Calculated properties

| crystal | symmetry | system | functional | net Bader charge on Hf in the ground state [e] | defect-induced change in the Bader charge on hafnium [e] |
|---|---|---|---|---|---|
| monoclinic HfO2 | P21/c | H–O defect pair (H_i–O_i), charge +1, on the O site with 3 Hf at 2.04 to 2.14 Å, atom: Hf with 8 O at 2.05 to 2.30 Å, 2.1 Å from the defect | DFT-r2SCAN | 2.65 | 0.00 |